Computed values

When a Ga atom (neighbours O at 1.85, 1.87 and 1.92 Å; nearest metal Zn at 3.12 Å; 1.91 Å from the defect) with the most spin in its sphere at an O vacancy holding one H (charge 0; as H on metal; the missing O was bonded to 2 Ga and 1 Zn; nearest metals Zn at 1.8 Å, Ga at 1.9 Å, Ga at 1.9 Å, Zn at 3.2 Å and In at 3.3 Å) in InGaZnO4 with an amorphous structure is calculated with LAK on r2SCAN geometries (remark: not checked against measurements; a learned potential made the glass; it may ionize in a larger cell; the isotropic part lacks core polarization; this form is never the stable one in HSE06), the Ga-69 isotropic HFCC is 3405 MHz, the principal value of A(⁶⁹Ga) with the smallest magnitude is 3324 MHz, the intermediate-magnitude ⁶⁹Ga A-tensor principal component is 3325 MHz and the largest-magnitude principal value of the ⁶⁹Ga hyperfine tensor is 3568 MHz.